First-principles data

Task: estimate the GGA-PBEsol result for Cd2SiGeP3As (P1).
Answer: formation energy per atom -0.13 eV/atom

Q: What does rVV10 give for CH7Ga3O (P-1)?
A: The frequency of the lowest Γ-point optical mode (negative values denote imaginary frequencies) is 27.07 1/cm.

Task: estimate the vdW-DF2 result for the hafnium nickel boride Hf2Ni6B (Fm-3m).
Answer: density of states within about 0.2 eV of the Fermi energy 0.706 states/eV per atom

Task: estimate the r²SCAN result for MgAs2O6 (P-31m).
Answer: Voigt–Reuss–Hill shear modulus 92.93 GPa, polycrystalline Young's modulus (Hill) 232.5 GPa, elastic constant C11 390.6 GPa, elastic constant C12 147.0 GPa and elastic constant C13 58.50 GPa

Q: What does GGA-PBEsol give for TaRuN (P4/nmm)?
A: The computed bandgap energy is 0.00 eV.

Q: What does PET-OMat-S (machine-learned potential) give for the yttrium ruthenium aluminum antimonide YRu3AlSb (P-6m2)?
A: The average volume per atom is 18.3 Å^3/atom.

Task: estimate the AM05 result for Li5HCl4 (I4/mmm) (uniaxial ε_[110] = +2%, ε⊥ = 0).
Answer: computed minimum vertical band gap 4.608 eV

Task: estimate the r²SCAN result for W2In2C (P63/mmc).
Answer: density of states within about 0.2 eV of the Fermi energy 0.457 states/eV per atom

Task: estimate the GGA-PBEsol result for the barium tin oxide Ba3SnO5 (P-43m).
Answer: average volume per atom 20.1 Å^3/atom

Task: estimate the PET-MAD-S 1.6 (machine-learned potential) result for In3Ga5Sb5As3 (Pmm2) (+1.5% equibiaxial strain in (100), other strain components zero).
Answer: strain energy per atom 4.752 meV per atom and ⟨σ∥⟩ (tension positive) 1.723 GPa

Q: What does PET-MAD-S 1.6+D3(BJ) (machine-learned potential) give for C5H5F3GaN (P2_1/c)?
A: The formation energy per atom is -0.77 eV/atom.

Q: What does r²SCAN give for LiZn5Ga4 intermetallic (R-3m)?
A: The average volume per atom is 16.0 Å^3/atom.

Q: What does EAM (force field) give for Fe3Ni2 intermetallic (R-3m) (remark: without LO-TO splitting)?
A: The ω_max(Γ) is 282 1/cm.

Q: What does r²SCAN give for Ru5Pt2Si2Ge2 (P3m1) (at 15 GPa)?
A: The density of states within about 0.4 eV of the Fermi energy is 0.667 states/eV per atom.

Q: What does vdW-DF2 give for the zirconium boride Zr2B3 (Cmcm) (under uniaxial strain of +1% in the [001] direction)?
A: The density of states within about 0.2 eV of the Fermi energy is 0.383 states/eV per atom.

Task: estimate the PET-OMat-S (machine-learned potential) result for Ca2LaInS4 (P2/m) (-1.2% biaxial strain in the (001) plane).
Answer: strain energy per atom 1.786 meV per atom and ⟨σ∥⟩ (tension positive) -0.912 GPa